Relaxed structures from a DFT study of an As vacancy near the interface of pseudomorphic Al0.25Ga0.75As on GaAs(001)

They can include metastable forms and reference structures, such as a clean host or a free molecule. Learned potentials proposed many of the starting structures, and made any amorphous part.

A periodic cell (Al12As95Ga84, charge -2, net moment 1 μB), relaxed in r2SCAN:
191
Lattice="11.3359 0 0 0 11.3359 0 0 0 34.0223" pbc="T T T"
As 1.391 1.441 0.713
As 7.057 1.436 0.719
As 4.228 4.277 0.713
As 9.902 4.276 0.718
As 1.393 7.102 0.718
As 7.063 7.103 0.715
As 4.233 9.948 0.719
As 9.901 9.942 0.716
Ga 2.811 0.033 2.15
Ga 8.481 0.022 2.149
Ga 5.646 8.523 2.149
Ga 5.636 2.857 2.15
Ga 11.316 2.859 2.155
Ga 2.809 5.689 2.156
Ga 8.481 5.691 2.154
Ga 11.314 8.523 2.154
As 9.893 1.442 3.557
As 4.217 1.452 3.572
As 1.396 4.272 3.568
As 7.046 4.279 3.552
As 4.227 7.111 3.558
As 9.905 7.099 3.564
As 7.061 9.944 3.556
As 1.389 9.96 3.551
Ga 5.64 0.028 4.986
Ga 11.314 0.036 5
Ga 2.802 2.867 5.029
Ga 8.465 2.863 4.978
Ga 5.632 5.69 5
Ga 11.321 5.683 5.015
Ga 2.805 8.54 4.977
Ga 8.482 8.523 4.984
As 7.051 1.446 6.394
As 1.357 1.47 6.438
As 4.199 4.312 6.437
As 9.864 4.271 6.389
As 1.397 7.142 6.387
As 7.062 7.109 6.388
As 9.896 9.942 6.387
As 4.222 9.953 6.394
Ga 2.787 0.022 7.829
Ga 8.463 0.005 7.811
Ga 5.646 2.883 7.828
Ga 8.523 5.746 7.845
Ga 5.663 8.541 7.812
Ga 11.259 8.482 7.845
Ga 11.228 2.874 7.909
Ga 2.794 5.778 7.906
As 9.847 1.39 9.24
As 4.212 1.456 9.23
Ga 1.395 4.276 9.199
As 7.108 4.26 9.223
As 4.278 7.158 9.239
As 1.408 9.897 9.223
As 7.092 9.912 9.224
As 10.065 6.94 9.294
Ga 5.663 0.005 10.641
Ga 5.679 5.678 10.616
Ga 8.581 8.423 10.571
Ga 11.326 11.325 10.617
Ga 2.81 2.855 10.729
Ga 8.553 2.892 10.714
Ga 2.776 8.451 10.714
As 10.12 4.373 11.847
As 1.296 6.884 11.847
As 7.09 1.419 12.041
As 7.123 7.07 12.033
As 4.25 9.914 12.041
As 9.933 9.881 12.034
As 1.391 1.393 12.08
As 4.273 4.276 12.078
Ga 8.609 5.586 13.341
Ga 0.083 8.395 13.341
Ga 11.264 2.882 13.391
Ga 2.787 5.74 13.391
Ga 5.688 8.487 13.433
Ga 8.518 11.317 13.433
Ga 5.691 2.83 13.467
Ga 2.839 11.312 13.468
As 1.422 4.247 14.833
As 7.132 4.26 14.846
As 9.937 7.068 14.823
As 1.409 9.871 14.846
As 4.25 1.419 14.874
As 9.926 1.41 14.857
As 4.258 7.078 14.857
As 7.095 9.91 14.863
Ga 0.01 5.659 16.239
Ga 5.69 5.662 16.245
Ga 8.527 8.478 16.244
Ga 0.007 11.314 16.245
Ga 2.822 2.846 16.261
Ga 8.511 2.822 16.265
Ga 2.846 8.493 16.266
Ga 5.675 11.33 16.268
As 1.416 1.406 17.685
As 7.087 1.413 17.698
As 9.931 4.25 17.689
As 4.263 4.253 17.685
As 1.419 7.074 17.69
As 7.095 7.079 17.687
As 4.256 9.917 17.698
As 9.925 9.909 17.688
Ga 2.835 0 19.101
Ga 0.003 2.827 19.096
Ga 5.668 2.833 19.101
Ga 2.841 5.666 19.096
Ga 8.51 5.662 19.097
Ga 0.007 8.495 19.098
Ga 5.677 8.496 19.098
Ga 8.508 11.327 19.098
As 4.249 1.419 20.536
As 9.918 1.416 20.533
As 1.421 4.247 20.53
As 7.087 4.25 20.534
As 4.252 7.086 20.533
As 9.92 7.084 20.534
As 1.418 9.917 20.534
As 7.088 9.916 20.535
Al -0.001 0 21.941
Al 5.668 0.001 21.941
Ga 8.501 2.834 21.948
Al 0.002 5.666 21.939
Al 5.668 5.669 21.941
Ga 2.835 8.503 21.948
Ga 8.503 8.501 21.95
Ga 2.833 2.836 21.951
As 1.409 1.417 23.373
As 7.077 1.417 23.373
As 4.251 4.259 23.373
As 9.92 4.258 23.372
As 1.411 7.085 23.372
As 7.078 7.085 23.373
As 4.252 9.927 23.373
As 9.919 9.926 23.373
Ga 2.829 0.005 24.791
Ga 8.497 0.005 24.791
Ga 5.663 2.839 24.791
Ga 11.331 2.839 24.791
Ga 2.83 5.673 24.791
Ga 8.498 5.672 24.79
Ga 5.664 8.507 24.791
Ga 11.332 8.506 24.79
As 4.242 1.427 26.217
As 9.91 1.426 26.217
As 1.41 4.258 26.217
As 7.078 4.258 26.216
As 4.242 7.095 26.217
As 9.91 7.094 26.217
As 1.41 9.926 26.216
As 7.078 9.926 26.217
Al 5.659 0.01 27.631
Al 11.327 0.009 27.63
Ga 2.825 2.844 27.643
Ga 8.492 2.843 27.641
Al 5.659 5.678 27.63
Al 11.327 5.677 27.631
Ga 2.825 8.512 27.641
Ga 8.493 8.511 27.642
As 1.4 1.425 29.056
As 7.068 1.426 29.055
As 4.243 4.269 29.055
As 9.91 4.268 29.055
As 1.401 7.095 29.054
As 7.068 7.094 29.055
As 4.243 9.936 29.055
As 9.911 9.936 29.055
Ga 2.82 0.014 30.482
Ga 8.488 0.014 30.482
Ga 5.655 2.848 30.482
Ga 11.321 2.848 30.481
Ga 2.821 5.684 30.481
Ga 8.488 5.681 30.482
Ga 5.654 8.516 30.482
Ga 11.323 8.516 30.482
As 4.233 1.436 31.899
As 9.9 1.435 31.901
As 1.399 4.27 31.896
As 7.069 4.267 31.9
As 4.233 7.105 31.901
As 9.902 7.103 31.899
As 1.402 9.935 31.9
As 7.069 9.936 31.898
Al 5.65 0.019 33.321
Al 11.318 0.018 33.322
Ga 2.813 2.856 33.328
Ga 8.484 2.852 33.336
Al 5.65 5.686 33.322
Al 11.318 5.687 33.322
Ga 2.816 8.521 33.336
Ga 8.484 8.52 33.331

A periodic cell (Al12As95Ga84, charge -1), relaxed in r2SCAN:
191
Lattice="11.3359 0 0 0 11.3359 0 0 0 34.0223" pbc="T T T"
As 7.056 1.444 0.717
As 1.386 1.454 0.706
As 4.237 4.282 0.716
As 9.884 4.286 0.724
As 1.392 7.111 0.713
As 7.054 7.11 0.714
As 9.898 9.95 0.711
As 4.227 9.955 0.722
Ga 8.473 0.024 2.138
Ga 2.808 0.055 2.137
Ga 11.307 2.869 2.139
Ga 2.818 5.705 2.142
Ga 5.64 8.528 2.146
Ga 11.309 8.53 2.138
Ga 5.645 2.865 2.153
Ga 8.454 5.696 2.159
As 1.397 4.282 3.543
As 9.889 7.113 3.549
As 1.39 9.97 3.534
As 4.222 1.463 3.572
As 9.879 1.456 3.551
As 7.017 4.3 3.594
As 4.226 7.12 3.566
As 7.053 9.951 3.555
Ga 5.642 0.037 4.986
Ga 11.285 0.015 4.958
Ga 2.835 2.922 5
Ga 8.444 2.861 4.978
Ga 0.015 5.729 4.96
Ga 8.465 8.525 4.974
Ga 2.81 8.562 4.965
Ga 5.562 5.689 5.066
As 1.436 1.42 6.367
As 7.018 1.478 6.416
As 9.889 4.323 6.37
As 7.068 7.101 6.393
As 1.389 7.173 6.353
As 4.234 9.959 6.398
As 9.868 9.961 6.384
As 4.078 4.357 6.538
Ga 11.07 2.604 7.577
Ga 8.44 0.02 7.802
Ga 5.567 2.894 7.843
Ga 5.662 8.527 7.807
Ga 11.254 8.495 7.795
Ga 2.831 0.02 7.866
Ga 8.508 5.743 7.867
Ga 2.488 5.75 8.058
As 7.085 4.257 9.214
As 4.261 7.099 9.19
As 1.417 9.879 9.203
As 7.078 9.929 9.229
As 9.892 1.393 9.269
As 4.108 1.548 9.29
As 10.098 6.933 9.264
Ga 0.993 5.133 10.127
Ga 5.631 0.064 10.621
Ga 5.655 5.67 10.62
Ga 8.577 8.411 10.561
Ga 2.887 8.491 10.642
Ga 0.047 11.294 10.64
Ga 8.548 2.917 10.683
Ga 2.512 3.027 10.69
As 10.146 4.33 11.859
As 1.482 6.94 11.908
As 7.124 1.416 12.021
As 4.258 4.218 12.032
As 7.127 7.054 12.014
As 4.291 9.922 12.044
As 9.933 9.866 12.006
As 1.414 1.355 12.102
Ga 8.61 5.592 13.335
Ga 0.029 8.377 13.342
Ga 5.695 2.811 13.437
Ga 11.291 2.825 13.408
Ga 2.892 5.666 13.443
Ga 5.718 8.477 13.43
Ga 8.53 11.304 13.429
Ga 2.857 11.286 13.472
As 1.439 4.221 14.831
As 7.145 4.234 14.819
As 9.943 7.034 14.828
As 1.427 9.821 14.821
As 4.272 1.396 14.864
As 9.931 1.388 14.861
As 4.298 7.072 14.869
As 7.114 9.898 14.859
Ga 0.033 5.632 16.247
Ga 5.721 5.64 16.247
Ga 8.54 8.469 16.25
Ga 0.023 11.281 16.233
Ga 2.846 2.821 16.26
Ga 8.515 2.806 16.265
Ga 2.857 8.466 16.273
Ga 5.689 11.316 16.269
As 1.432 1.378 17.668
As 7.098 1.397 17.696
As 4.281 4.235 17.676
As 9.941 4.229 17.682
As 1.434 7.051 17.691
As 7.116 7.061 17.684
As 4.269 9.899 17.689
As 9.943 9.892 17.684
Ga 0.017 2.803 19.087
Ga 5.68 2.817 19.103
Ga 2.858 5.642 19.098
Ga 8.527 5.646 19.1
Ga 0.021 8.477 19.101
Ga 5.689 8.48 19.095
Ga 2.849 11.318 19.099
Ga 8.522 11.313 19.097
As 4.259 1.405 20.53
As 9.931 1.402 20.527
As 1.432 4.226 20.521
As 7.099 4.237 20.528
As 4.264 7.071 20.527
As 9.933 7.07 20.532
As 1.431 9.903 20.529
As 7.099 9.901 20.527
Ga 8.513 2.821 21.947
Al 0.015 5.65 21.935
Al 5.68 5.656 21.939
Ga 2.847 8.489 21.947
Ga 8.513 8.489 21.949
Al 0.011 11.323 21.939
Al 5.679 11.323 21.936
Ga 2.843 2.821 21.951
As 1.417 1.406 23.37
As 7.086 1.407 23.367
As 4.26 4.249 23.367
As 9.929 4.248 23.367
As 1.419 7.073 23.365
As 7.086 7.075 23.369
As 4.261 9.917 23.368
As 9.928 9.917 23.368
Ga 0.003 2.83 24.789
Ga 5.671 2.83 24.787
Ga 2.838 5.664 24.788
Ga 8.506 5.664 24.787
Ga 0.004 8.496 24.786
Ga 5.672 8.498 24.788
Ga 2.838 11.332 24.788
Ga 8.505 11.332 24.787
As 4.247 1.421 26.213
As 9.915 1.42 26.213
As 1.416 4.253 26.212
As 7.084 4.252 26.213
As 4.247 7.089 26.213
As 9.916 7.088 26.212
As 1.415 9.92 26.212
As 7.084 9.921 26.213
Al 5.664 0.005 27.626
Al 11.332 0.005 27.627
Ga 2.83 2.84 27.638
Ga 8.498 2.839 27.638
Al 5.664 5.673 27.627
Al 11.333 5.673 27.626
Ga 2.83 8.508 27.637
Ga 8.498 8.507 27.637
As 1.403 1.425 29.052
As 7.07 1.425 29.053
As 4.244 4.268 29.054
As 9.914 4.267 29.052
As 1.402 7.094 29.051
As 7.071 7.093 29.053
As 4.245 9.935 29.052
As 9.913 9.935 29.053
Ga 2.823 0.015 30.476
Ga 8.489 0.014 30.477
Ga 5.656 2.848 30.477
Ga 11.324 2.849 30.477
Ga 2.821 5.686 30.477
Ga 8.491 5.681 30.476
Ga 5.656 8.517 30.477
Ga 11.324 8.516 30.477
As 4.232 1.439 31.898
As 9.899 1.439 31.897
As 1.397 4.276 31.898
As 7.069 4.27 31.896
As 4.232 7.108 31.898
As 9.9 7.106 31.897
As 1.401 9.939 31.896
As 7.067 9.939 31.899
Al 5.647 0.023 33.319
Al 11.318 0.023 33.313
Ga 2.817 2.865 33.323
Ga 8.482 2.857 33.327
Al 5.651 5.691 33.314
Al 11.311 5.691 33.322
Ga 2.816 8.53 33.327
Ga 8.482 8.523 33.325

A periodic cell (Al12As95Ga84, charge -1), relaxed in r2SCAN:
191
Lattice="11.3359 0 0 0 11.3359 0 0 0 34.0223" pbc="T T T"
As 1.386 1.43 0.716
As 7.049 1.439 0.722
As 4.215 4.281 0.705
As 9.894 4.274 0.713
As 1.382 7.119 0.724
As 7.055 7.104 0.711
As 4.225 9.947 0.718
As 9.894 9.948 0.715
Ga 8.476 0.025 2.146
Ga 11.299 2.848 2.142
Ga 5.612 2.859 2.137
Ga 2.8 5.696 2.139
Ga 8.474 5.693 2.138
Ga 5.644 8.529 2.139
Ga 2.804 0.021 2.153
Ga 11.308 8.548 2.16
As 1.386 4.269 3.544
As 7.033 4.276 3.534
As 4.205 1.445 3.572
As 9.885 1.439 3.566
As 4.213 7.122 3.552
As 9.892 7.113 3.55
As 7.053 9.948 3.555
As 1.369 9.984 3.596
Ga 5.631 0.024 4.985
Ga 2.745 2.832 5.002
Ga 8.441 2.855 4.962
Ga 5.653 5.716 4.96
Ga 11.276 5.651 4.962
Ga 8.479 8.536 4.974
Ga 2.808 8.555 4.979
Ga 11.316 0.103 5.067
As 7.045 1.431 6.397
As 4.249 4.23 6.369
As 9.829 4.275 6.35
As 1.348 7.109 6.373
As 7.044 7.133 6.385
As 9.903 9.932 6.394
As 4.191 9.984 6.416
As 1.31 1.587 6.539
Ga 3.061 5.924 7.589
Ga 8.475 0.001 7.806
Ga 2.775 0.1 7.844
Ga 8.509 5.745 7.794
Ga 5.647 8.562 7.803
Ga 5.649 2.834 7.864
Ga 11.266 8.494 7.866
Ga 11.244 3.17 8.056
As 9.899 1.402 9.19
As 7.124 4.249 9.203
As 1.412 9.918 9.215
As 7.077 9.921 9.23
As 4.122 1.559 9.289
As 10.074 6.902 9.261
As 4.275 7.112 9.271
Ga 0.511 4.684 10.107
Ga -0.001 0.014 10.62
Ga 5.605 0.035 10.62
Ga 8.511 2.78 10.643
Ga 5.71 5.622 10.641
Ga 8.597 8.424 10.566
Ga 2.64 3.17 10.674
Ga 2.75 8.455 10.686
As 10.063 4.187 11.907
As 1.335 6.86 11.862
As 1.452 1.419 12.024
As 7.08 1.377 12.044
As 7.138 7.071 12.007
As 4.252 9.882 12.02
As 9.952 9.878 12.016
As 4.31 4.255 12.1
Ga 8.627 5.641 13.343
Ga 0.079 8.397 13.338
Ga 0.003 2.778 13.441
Ga 2.842 5.715 13.407
Ga 5.699 8.477 13.429
Ga 2.857 11.317 13.432
Ga 8.527 11.288 13.43
Ga 5.717 2.813 13.47
As 1.446 4.231 14.831
As 7.182 4.243 14.82
As 9.97 7.063 14.828
As 1.436 9.866 14.818
As 4.271 1.399 14.863
As 9.932 1.372 14.867
As 4.28 7.075 14.861
As 7.106 9.891 14.859
Ga 0.036 5.637 16.247
Ga 5.723 5.647 16.232
Ga 8.536 8.466 16.25
Ga 0.029 11.286 16.247
Ga 2.847 2.825 16.26
Ga 8.538 2.813 16.272
Ga 2.863 8.492 16.264
Ga 5.688 11.317 16.269
As 1.433 1.389 17.677
As 7.105 1.401 17.688
As 4.29 4.238 17.668
As 9.953 4.236 17.69
As 1.44 7.066 17.68
As 7.112 7.062 17.684
As 4.272 9.907 17.696
As 9.943 9.891 17.683
Ga 0.025 2.812 19.098
Ga 5.686 2.82 19.098
Ga 8.527 5.648 19.1
Ga 2.865 5.653 19.086
Ga 0.023 8.479 19.099
Ga 5.691 8.484 19.097
Ga 2.851 11.326 19.102
Ga 8.524 11.316 19.094
As 4.264 1.411 20.53
As 9.933 1.405 20.526
As 1.442 4.238 20.521
As 7.102 4.238 20.528
As 4.267 7.075 20.526
As 9.934 7.073 20.531
As 1.432 9.906 20.528
As 7.103 9.906 20.527
Ga 2.848 2.827 21.95
Ga 8.515 2.822 21.947
Al 0.019 5.655 21.935
Al 5.681 5.658 21.938
Ga 2.847 8.492 21.947
Ga 8.516 8.492 21.949
Al 0.012 11.325 21.939
Al 5.681 11.326 21.936
As 1.419 1.409 23.367
As 7.087 1.408 23.368
As 9.932 4.25 23.365
As 4.263 4.252 23.369
As 1.421 7.076 23.367
As 7.088 7.077 23.368
As 4.262 9.919 23.366
As 9.93 9.919 23.369
Ga 0.004 2.83 24.787
Ga 5.672 2.831 24.788
Ga 2.839 5.666 24.788
Ga 8.508 5.664 24.786
Ga 0.005 8.498 24.787
Ga 5.672 8.499 24.787
Ga 2.838 11.333 24.787
Ga 8.506 11.333 24.788
As 4.247 1.421 26.213
As 9.915 1.421 26.213
As 1.416 4.252 26.212
As 7.085 4.253 26.212
As 4.248 7.09 26.213
As 9.916 7.088 26.212
As 1.416 9.921 26.212
As 7.084 9.92 26.213
Al 5.663 0.004 27.626
Al 11.331 0.004 27.627
Ga 2.828 2.838 27.638
Ga 8.496 2.838 27.637
Al 5.664 5.672 27.627
Al 11.331 5.671 27.626
Ga 2.829 8.506 27.638
Ga 8.497 8.506 27.637
As 1.4 1.424 29.054
As 7.069 1.422 29.052
As 4.243 4.265 29.052
As 9.91 4.265 29.051
As 1.402 7.09 29.052
As 7.069 7.091 29.053
As 4.244 9.934 29.052
As 9.912 9.933 29.053
Ga 2.82 0.011 30.477
Ga 8.488 0.011 30.477
Ga 5.653 2.844 30.476
Ga 11.318 2.847 30.477
Ga 2.82 5.679 30.477
Ga 8.488 5.679 30.477
Ga 5.654 8.514 30.477
Ga 11.322 8.512 30.476
As 4.229 1.435 31.899
As 9.896 1.435 31.899
As 1.393 4.27 31.898
As 7.065 4.266 31.896
As 4.229 7.104 31.898
As 9.899 7.102 31.897
As 1.398 9.934 31.896
As 7.066 9.936 31.899
Al 5.646 0.019 33.319
Al 11.314 0.016 33.314
Ga 2.804 2.85 33.323
Ga 8.475 2.851 33.327
Al 5.645 5.685 33.313
Al 11.314 5.692 33.322
Ga 2.812 8.521 33.327
Ga 8.482 8.521 33.325

A periodic cell (Al12As95Ga84, charge -1), relaxed in r2SCAN:
191
Lattice="11.3359 0 0 0 11.3359 0 0 0 34.0223" pbc="T T T"
As 1.385 1.446 0.719
As 7.047 1.446 0.732
As 4.22 4.282 0.719
As 9.883 4.285 0.733
As 1.381 7.12 0.733
As 7.053 7.107 0.72
As 9.896 9.95 0.72
As 4.22 9.956 0.732
Ga 8.478 0.03 2.147
Ga 5.636 8.524 2.147
Ga 2.799 0.043 2.163
Ga 5.623 2.867 2.163
Ga 11.311 2.871 2.152
Ga 2.795 5.691 2.153
Ga 8.45 5.692 2.171
Ga 11.31 8.553 2.171
As 4.196 1.471 3.591
As 9.891 1.454 3.557
As 1.391 4.276 3.575
As 7.009 4.289 3.595
As 4.212 7.111 3.557
As 9.894 7.108 3.558
As 1.378 9.993 3.595
As 7.049 9.954 3.55
Ga 5.628 0.038 4.972
Ga 11.319 0.113 5.046
Ga 8.468 2.866 4.972
Ga 5.553 5.683 5.046
Ga 11.307 5.695 4.997
Ga 2.8 8.533 4.973
Ga 8.471 8.531 4.959
Ga 2.786 2.881 5.065
As 7.044 1.451 6.385
As 9.896 4.252 6.385
As 1.415 7.106 6.386
As 7.038 7.12 6.361
As 4.215 9.959 6.385
As 9.883 9.964 6.361
As 1.325 1.574 6.544
As 4.093 4.341 6.544
Ga 8.484 5.707 7.74
Ga 11.295 8.519 7.74
Ga 2.756 0.02 7.79
Ga 8.465 0.013 7.79
Ga 5.647 2.91 7.79
Ga 5.653 8.537 7.79
Ga 11.274 3.079 8.132
Ga 2.586 5.726 8.135
As 10.035 6.967 9.14
As 4.291 1.375 9.169
As 9.866 1.383 9.215
As 7.127 4.248 9.201
As 4.283 7.136 9.215
As 1.419 9.875 9.201
As 7.138 9.864 9.2
Ga 0.497 5.166 9.657
Ga 5.711 5.686 10.564
Ga 8.604 8.398 10.593
Ga 5.724 11.279 10.633
Ga 11.317 11.291 10.564
Ga 8.549 2.837 10.669
Ga 2.83 8.454 10.669
Ga 3.086 2.581 10.858
As 10.119 4.314 11.821
As 1.353 6.884 11.821
As 1.383 1.368 12.041
As 7.104 1.397 12.036
As 4.299 4.284 12.041
As 7.137 7.047 12.023
As 4.27 9.899 12.036
As 9.956 9.866 12.023
Ga 8.634 5.598 13.33
Ga 0.069 8.369 13.331
Ga 11.303 2.877 13.389
Ga 2.789 5.701 13.389
Ga 5.705 8.472 13.428
Ga 8.531 11.298 13.428
Ga 5.707 2.805 13.458
Ga 2.862 11.296 13.459
As 9.949 1.398 14.83
As 1.437 4.23 14.835
As 7.157 4.244 14.812
As 9.953 7.05 14.824
As 4.269 7.054 14.83
As 1.423 9.846 14.813
As 4.261 1.406 14.866
As 7.109 9.894 14.854
Ga 0.023 5.644 16.248
Ga 5.707 5.644 16.23
Ga 8.535 8.467 16.246
Ga 0.023 11.296 16.23
Ga 2.84 2.827 16.268
Ga 8.527 2.806 16.251
Ga 2.861 8.476 16.251
Ga 5.689 11.314 16.264
As 1.426 1.387 17.672
As 7.102 1.401 17.682
As 4.28 4.241 17.672
As 9.939 4.233 17.678
As 1.434 7.064 17.678
As 7.104 7.063 17.673
As 4.266 9.901 17.682
As 9.94 9.899 17.673
Ga 0.012 2.811 19.091
Ga 5.683 2.821 19.096
Ga 8.518 5.649 19.093
Ga 2.856 5.655 19.091
Ga 0.018 8.485 19.093
Ga 5.686 8.483 19.092
Ga 2.846 11.32 19.096
Ga 8.52 11.317 19.092
As 4.258 1.409 20.522
As 9.925 1.406 20.525
As 1.431 4.236 20.515
As 7.096 4.239 20.525
As 4.261 7.077 20.525
As 9.928 7.075 20.521
As 1.427 9.907 20.525
As 7.097 9.906 20.521
Ga 2.841 2.826 21.947
Ga 8.509 2.825 21.948
Al 0.01 5.657 21.932
Al 5.676 5.66 21.938
Ga 2.842 8.494 21.948
Ga 8.511 8.492 21.947
Al 0.007 11.327 21.938
Al 5.676 11.327 21.935
As 1.414 1.411 23.366
As 7.081 1.41 23.366
As 4.256 4.252 23.366
As 9.926 4.253 23.364
As 1.414 7.077 23.364
As 7.083 7.079 23.366
As 4.257 9.921 23.366
As 9.924 9.92 23.366
Ga 2.833 0 24.79
Ga -0.001 2.833 24.789
Ga 5.666 2.833 24.79
Ga 2.833 5.667 24.789
Ga 8.502 5.667 24.789
Ga 0 8.5 24.789
Ga 5.668 8.501 24.789
Ga 8.501 11.335 24.789
As 4.242 1.424 26.215
As 9.911 1.424 26.213
As 1.412 4.255 26.213
As 7.079 4.255 26.213
As 4.243 7.091 26.213
As 9.911 7.092 26.214
As 1.411 9.923 26.213
As 7.08 9.923 26.214
Al 5.66 0.007 27.63
Al 11.327 0.008 27.631
Ga 2.825 2.842 27.644
Ga 8.493 2.841 27.642
Al 5.659 5.675 27.631
Al 11.327 5.675 27.63
Ga 2.826 8.51 27.642
Ga 8.493 8.509 27.643
As 1.397 1.428 29.059
As 7.066 1.426 29.055
As 4.239 4.27 29.058
As 9.908 4.269 29.055
As 1.398 7.095 29.055
As 7.065 7.095 29.057
As 4.241 9.937 29.055
As 9.908 9.938 29.057
Ga 2.818 0.015 30.483
Ga 8.484 0.016 30.485
Ga 5.651 2.849 30.483
Ga 11.317 2.853 30.486
Ga 2.814 5.686 30.486
Ga 8.485 5.683 30.483
Ga 5.651 8.518 30.485
Ga 11.32 8.518 30.483
As 4.228 1.438 31.903
As 9.893 1.44 31.905
As 1.389 4.277 31.908
As 7.064 4.27 31.902
As 4.226 7.11 31.906
As 9.896 7.107 31.901
As 1.396 9.939 31.902
As 7.063 9.94 31.907
Al 5.643 0.024 33.33
Al 11.314 0.025 33.322
Ga 2.808 2.858 33.33
Ga 8.475 2.858 33.34
Al 5.642 5.689 33.322
Al 11.305 5.698 33.336
Ga 2.808 8.527 33.34
Ga 8.48 8.523 33.334

A periodic cell (Al12As95Ga84, net moment 1 μB), relaxed in r2SCAN:
191
Lattice="11.3359 0 0 0 11.3359 0 0 0 34.0223" pbc="T T T"
As 1.415 1.419 0.704
As 7.084 1.418 0.706
As 4.26 4.259 0.708
As 9.924 4.255 0.704
As 1.419 7.09 0.708
As 7.085 7.085 0.708
As 4.255 9.926 0.708
As 9.923 9.925 0.705
Ga 2.834 0.007 2.126
Ga 0 2.836 2.124
Ga 5.672 2.837 2.128
Ga 2.846 5.682 2.128
Ga 8.507 5.67 2.126
Ga 0.001 8.508 2.128
Ga 5.669 8.505 2.128
Ga 8.498 11.334 2.124
As 4.253 1.42 3.545
As 9.916 1.415 3.543
As 1.422 4.258 3.53
As 7.083 4.261 3.549
As 9.921 7.088 3.545
As 1.424 9.921 3.547
As 7.084 9.921 3.548
As 4.26 7.095 3.556
Ga 2.862 2.877 4.949
Ga 0.041 5.698 4.949
Ga 5.665 0.001 4.965
Ga 8.481 2.82 4.954
Ga 5.665 5.674 4.986
Ga 2.839 8.502 4.983
Ga 8.501 8.501 4.965
Ga 11.32 11.317 4.954
As 1.459 1.409 6.353
As 7.068 1.421 6.393
As 4.23 4.279 6.404
As 9.91 4.294 6.353
As 1.442 7.069 6.401
As 7.1 7.086 6.395
As 4.251 9.935 6.395
As 9.92 9.904 6.393
Ga 11.112 2.611 7.578
Ga 2.849 0.014 7.841
Ga 5.626 2.839 7.801
Ga 8.516 5.684 7.841
Ga 0.002 8.462 7.8
Ga 5.665 8.5 7.801
Ga 8.474 11.31 7.789
Ga 2.722 5.563 7.93
As 9.893 1.393 9.247
As 7.07 4.254 9.206
As 4.24 7.075 9.191
As 1.419 9.904 9.205
As 7.079 9.914 9.227
As 4.107 1.57 9.252
As 10.073 6.941 9.253
Ga 2.494 3.177 10.542
Ga 0.355 5.323 10.533
Ga 5.607 0.065 10.612
Ga 8.493 2.872 10.641
Ga 5.652 5.684 10.621
Ga 8.567 8.44 10.611
Ga 2.849 8.487 10.622
Ga 0.036 11.326 10.64
As 7.078 1.423 12.024
As 1.415 1.464 12.015
As 4.202 4.269 12.001
As 9.97 4.253 12.011
As 1.434 7.035 11.999
As 7.096 7.083 12.025
As 4.249 9.931 12.025
As 9.924 9.912 12.024
Ga 2.833 0.02 13.429
Ga 5.635 2.836 13.418
Ga 8.524 5.667 13.427
Ga 0.002 8.468 13.417
Ga 5.678 8.512 13.439
Ga 8.496 11.33 13.442
Ga 11.308 2.808 13.462
Ga 2.859 5.694 13.464
As 7.079 4.25 14.833
As 1.416 9.911 14.833
As 4.244 1.424 14.86
As 9.902 1.402 14.878
As 1.417 4.25 14.851
As 4.268 7.103 14.875
As 9.924 7.079 14.859
As 7.087 9.92 14.865
Ga 5.665 0.006 16.275
Ga 2.826 2.842 16.278
Ga 8.485 2.834 16.274
Ga 0.008 5.661 16.274
Ga 5.68 5.669 16.272
Ga 2.835 8.514 16.276
Ga 8.507 8.5 16.279
Ga 0 11.319 16.27
As 1.414 1.41 17.688
As 7.077 1.418 17.699
As 4.256 4.255 17.69
As 9.915 4.252 17.688
As 1.417 7.087 17.691
As 7.089 7.083 17.697
As 4.252 9.927 17.697
As 9.923 9.915 17.699
Ga 2.833 0.004 19.114
Ga 8.502 0.001 19.111
Ga 5.664 2.837 19.115
Ga 11.332 2.831 19.104
Ga 2.836 5.671 19.108
Ga 8.506 5.667 19.114
Ga 0.003 8.498 19.115
Ga 5.669 8.503 19.11
As 4.247 1.422 20.537
As 9.917 1.42 20.532
As 1.418 4.249 20.527
As 7.087 4.25 20.534
As 4.25 7.089 20.532
As 9.919 7.086 20.537
As 1.419 9.918 20.534
As 7.087 9.918 20.533
Al 0 0.001 21.945
Al 5.668 0.002 21.945
Al 0.003 5.666 21.945
Al 5.669 5.67 21.945
Ga 2.831 2.838 21.957
Ga 8.502 2.835 21.957
Ga 2.836 8.504 21.958
Ga 8.503 8.503 21.958
As 1.412 1.415 23.371
As 7.081 1.414 23.37
As 4.255 4.258 23.37
As 9.925 4.256 23.37
As 1.414 7.081 23.37
As 7.081 7.083 23.371
As 4.256 9.925 23.371
As 9.924 9.925 23.37
Ga 2.835 0.003 24.79
Ga 8.503 0.002 24.791
Ga 0.001 2.836 24.792
Ga 5.668 2.836 24.79
Ga 2.836 5.671 24.791
Ga 8.504 5.67 24.79
Ga 0.001 8.503 24.79
Ga 5.669 8.504 24.791
As 4.25 1.421 26.212
As 9.918 1.42 26.213
As 1.42 4.252 26.212
As 7.087 4.252 26.212
As 4.251 7.089 26.213
As 9.919 7.088 26.212
As 1.419 9.92 26.212
As 7.087 9.92 26.213
Al 0.001 0.003 27.625
Al 5.669 0.003 27.624
Ga 2.836 2.837 27.636
Ga 8.503 2.837 27.636
Al 0.002 5.671 27.624
Al 5.67 5.671 27.625
Ga 2.836 8.505 27.636
Ga 8.504 8.504 27.636
As 1.414 1.417 29.049
As 7.082 1.416 29.049
As 4.257 4.258 29.049
As 9.925 4.258 29.049
As 1.415 7.084 29.049
As 7.083 7.084 29.05
As 4.257 9.927 29.05
As 9.924 9.925 29.049
Ga 2.836 0.005 30.47
Ga 8.503 0.003 30.469
Ga 0.002 2.838 30.47
Ga 5.669 2.837 30.47
Ga 2.837 5.672 30.469
Ga 8.505 5.671 30.47
Ga 0.002 8.505 30.47
Ga 5.67 8.505 30.47
As 4.251 1.422 31.892
As 9.919 1.421 31.89
As 1.421 4.256 31.892
As 7.088 4.253 31.89
As 4.252 7.09 31.892
As 9.921 7.089 31.892
As 1.419 9.922 31.89
As 7.087 9.921 31.892
Al 0.001 0.003 33.304
Al 5.668 0.003 33.306
Ga 2.837 2.841 33.314
Ga 8.504 2.837 33.311
Al 0.004 5.673 33.307
Al 5.673 5.672 33.305
Ga 2.837 8.508 33.312
Ga 8.503 8.504 33.313
